rhombohedral YOF (R-3m), As on F's site
functional: DD-RSH-CAM
distance from the As atom to its nearest neighbour, Y (charge -1): 2.58 Å
displacement of the As atom from the lattice site (charge -1): 0.21 Å
distance from the As atom to its nearest neighbour, Y (charge -2): 2.51 Å
displacement of the As atom from the lattice site (charge -2): 0.26 Å

gas-phase reaction RhBr3 + H2 → RhHBr2 + HBr
functional: ωB97M-V//PBE0-D3(BJ)
remark: not checked against measurements; a ground state's spin is unsure
reaction enthalpy at 298 K: 5.6 kJ/mol
Gibbs energy of reaction at 298 K and 1 bar: -5 kJ/mol
Gibbs energy of reaction at 500 K and 1 bar: -13 kJ/mol
Gibbs energy of reaction at 700 K and 1 bar: -21 kJ/mol